First-principles data

With MACE-MPA-0+D3(BJ) (machine-learned potential), we obtain for Ag2TaNbO6 (R-3) a K_0 of 180 GPa.

With PET-OMat-S (machine-learned potential), we obtain for Mn2FeCoNi12 (No. 47) a K_0 of 175 GPa.

Calculations on Sc5AlN6 (No. 187) with r²SCAN+rVV10 yield a K_0 of 178 GPa.

With SevenNet-l3i5 (machine-learned potential), we obtain for Sr2ZrNbO6 (No. 123) a K_0 of 155 GPa.

Experimentally, Si (Fd-3m) has a bulk modulus of 97.8 GPa (single crystal, 293 K, from single-crystal elastic constants). Calculations on Si with GFN1-xTB (tight binding) yield a K_0 of 84 GPa.

Calculations on In6Sn (No. 12) with MACE-MPA-0 (machine-learned potential) (remark: doubtful: it relaxed to a cell whose proportions differ from the given one's by over 8%) yield a K_0 of 31 GPa.

Calculations on ordered Mg0.5Cd0.5Se (No. 160) with PBEsol+D3 yield a K_0 of 53 GPa.

With PET-OMat-S (machine-learned potential), we obtain for SnSi5 (No. 44) a K_0 of 75 GPa.

As measured, CdS (P63mc) has a bulk modulus of 62 GPa. Calculations on wurtzite CdS (No. 186) with PET-OMAD-S (machine-learned potential) yield a K_0 of 60 GPa.

As measured, Ag (Fm-3m) has a bulk modulus of 100.7 GPa (fcc). Calculations on Ag with GGA-PBE yield a K_0 of 85 GPa.

When SrTiO3 (Pm-3m) is measured, the bulk modulus is 172 GPa. With GGA-PBE, we obtain for cubic SrTiO3 (Pm-3m) a K_0 of 169 GPa.

Calculations on elpasolite Cs2NaYF6 (No. 225) with PET-OMat-S (machine-learned potential) yield a K_0 of 31 GPa.